DFT results

crystal & space group & system & theory & remark & result & measured \\
\hline
MgNi2P2 & I4/mmm & Mn substituting for Ni, 1 in 10 & r2SCAN meta-GGA & - & length of lattice vector a 3.821 Å; lattice constant c 8.983 Å; mean dopant–neighbour distance over the 4 closest atoms 2.190 Å; volume change per atom 0.061 % & - \\
paraelectric SnPS3 & - & P-site Te, sublattice concentration 1/8 & r2SCAN meta-GGA & doubtful: the cells may differ in a second way, such as a distortion that only some of them made, so their differences needn't come from the stated change & length of lattice vector a 6.711 Å; b lattice parameter 7.760 Å; lattice constant c 11.82 Å; volume change per atom 5.773 % & - \\
tetragonal platinum(II) sulfide & - & (001) biaxial strain, ε∥ = +1.5% & DFT (PBEsol) & - & length of lattice vector a 3.522 Å; lattice constant c 6.009 Å & unstrained PtS (cooperite, P42/mmc): a = 3.47, c = 6.1 Å \\
Y4ZnSe3 & Pm-3m & Zn-site Hg, sublattice concentration 1/4 & r2SCAN meta-GGA & - & length of lattice vector a 5.808 Å; mean dopant–neighbour distance over the 6 closest atoms 2.992 Å; volume change per atom 0.830 % & - \\